Computed values

* Ge2BiSbTe5 (space group #160): r2SCAN meta-GGA calculated minimum direct band gap 0.292 eV